Simulation summary

LDA predicts that Br on the Se site (BrSe) (next to 2 Cu and 2 Ge) in orthorhombic copper germanium selenide (site fraction 1/15) has a density of electronic states g(E) within roughly 0.4 eV on either side of the Fermi level of 0.282 states/eV per atom.

r²SCAN gives Hg substituting for Li in Li2CrO2F [P-3m1] (1 in 8) (remark: not the ground state) a cell spin magnetic moment of 13 Bohr magnetons and a largest on-site spin moment of 2.615 Bohr magnetons.

rev-vdW-DF2 predicts that Ge substituting for Si in HfNi2Si2 [I4/mmm] (1 in 18) has a density of electronic states g(E) within roughly 0.4 eV on either side of the Fermi level of 0.537 states/eV per atom.

r²SCAN predicts that Sn on the In site (SnIn) (site 3 of 4) in tetragonal AsIn₃Sb₂ [P4̄m2, tetragonal] (site fraction 1/12) (remark: doubtful) has an energy of substitution of 0.91 eV.